DFT results

amorphous HfO$_2$ with 6.7 OH per 100 Å² of surface, reaction O-H* + Hf(NMe2)4 → O-Hf(NMe2)3* + HNMe2 (Hf(NMe2)4 = tetrakis(dimethylamido)hafnium) at a full inhibitor layer of p-toluidine (bound by toluidine + OH* → C7H8N* + H2O; 4.2 per nm²), 1.19 nm² surface unit cell, gas-phase pressure of 10 Pa | transition-state theory on HSE06-D3(BJ)//r2SCAN+rVV10 (remark: not checked against measurements; from a constrained structure, not a true saddle; one patch of a glass that a learned potential made; the final products' energy is unknown; with estimated vibrations) | base-10 logarithm of the per-site net rate in s⁻¹ at 150 °C, assuming no competing reactions -71.3 | base-10 logarithm of the per-site net rate in s⁻¹ at 250 °C, assuming no competing reactions -58.7 | base-10 logarithm of the per-site net rate in s⁻¹ at 350 °C, assuming no competing reactions -50.1
bare TiN(100), reaction Mo(CO)6 → Mo(CO)5* + CO* at a full inhibitor layer of acetic acid (bound by AcOH → C2H3O2* + ½ H2; 5.6 per nm²), 1.78 nm² cell, gas at 10 Pa | transition-state theory on optB88-vdW//r2SCAN+rVV10 (remark: not checked against measurements; a by-product's leaving isn't counted; the product can fall back, so it assumes a further step that takes 1 s; with estimated vibrations) | base-10 logarithm of the per-site net rate in s⁻¹ at 150 °C, assuming no competing reactions -25.5 | base-10 logarithm of the per-site net rate in s⁻¹ at 250 °C, assuming no competing reactions -23.7 | base-10 logarithm of the per-site net rate in s⁻¹ at 350 °C, assuming no competing reactions -22.4
amorphous SiO2 with 4.1 OH per nm², reaction Mo(CO)6 → Mo(CO)5* + CO at a full inhibitor layer of octylphosphonic acid (bound by OctPO3H2 + OH* → PC8H18O3* + H2O; 4.1 per nm²), less one molecule per cell,, 1.45 nm² cell, gas at 10 Pa | transition-state theory on r2SCAN+rVV10 (remark: not checked against measurements; an unconfirmed saddle; one patch of a glass that a learned potential made; the reference layer relaxed to a lower form; the separated products may be too high; the slab has a lower form; with estimated vibrations) | base-10 logarithm of the per-site net rate in s⁻¹ at 150 °C, assuming no competing reactions -18.6 | base-10 logarithm of the per-site net rate in s⁻¹ at 250 °C, assuming no competing reactions -15.1 | base-10 logarithm of the per-site net rate in s⁻¹ at 350 °C, assuming no competing reactions -12.8
W(110), with half a layer of O in threefold hollows (2×1), reaction Ru(EtCp)2 → C14H17Ru* + H* (by C-H scission, on the surface's metal atoms; Ru(EtCp)2 = bis(ethylcyclopentadienyl)ruthenium), 1.13 nm² cell, gas at 10 Pa | transition-state theory on optB88-vdW//r2SCAN+rVV10 (remark: r2SCAN+rVV10 missed its lab check on sticking probabilities; assumes that the H is carried off) | base-10 logarithm of the per-site net rate in s⁻¹ at 150 °C, assuming no competing reactions 4.0 | base-10 logarithm of the per-site net rate in s⁻¹ at 250 °C, assuming no competing reactions 3.4 | base-10 logarithm of the per-site net rate in s⁻¹ at 350 °C, assuming no competing reactions 2.8 | base-10 logarithm of the per-site net rate in s⁻¹ at 450 °C, assuming no competing reactions 2.4
bare copper(111), reaction Ru(tmm)(CO)3 → Ru(tmm)(CO)2* + CO* (Ru(tmm)(CO)3 = tricarbonyl(trimethylenemethane)ruthenium) at a full inhibitor layer of butanethiol (bound by BuSH → C4H9S* + ½ H2; 6.1 per nm²), 1.48 nm² surface unit cell, gas-phase pressure of 10 Pa | transition-state theory on rev-vdW-DF2//r2SCAN+rVV10 (remark: not checked against measurements; a structure isn't fully relaxed; a surface atom is drawn up, over an unknown barrier; from a constrained structure, not a true saddle; the final products' energy is unknown; the inhibitors move aside, over an unknown barrier; with estimated vibrations) | base-10 logarithm of the per-site net rate in s⁻¹ at 150 °C, assuming no competing reactions -47.7 | base-10 logarithm of the per-site net rate in s⁻¹ at 250 °C, assuming no competing reactions -38.8 | base-10 logarithm of the per-site net rate in s⁻¹ at 350 °C, assuming no competing reactions -32.7
bare ruthenium(10$\bar{1}$0), reaction [C6H5N]H* + Hf(NMe2)4 → [C6H5N]Hf(NMe2)3* + HNMe2 (Hf(NMe2)4 = tetrakis(dimethylamido)hafnium) at a full inhibitor layer of aniline (bound by aniline → C6H6N* + ½ H2; 3.3 per nm²), 0.92 nm² surface unit cell, gas-phase pressure of 10 Pa | transition-state theory on optB88-vdW//r2SCAN+rVV10 (remark: not checked against measurements; crowded by its periodic images; its electronic state is in doubt; r2SCAN+rVV10's magnetism here may be an artefact; with estimated vibrations) | base-10 logarithm of the per-site net rate in s⁻¹ at 150 °C, assuming no competing reactions -9.4 | base-10 logarithm of the per-site net rate in s⁻¹ at 250 °C, assuming no competing reactions -8.9 | base-10 logarithm of the per-site net rate in s⁻¹ at 350 °C, assuming no competing reactions -8.5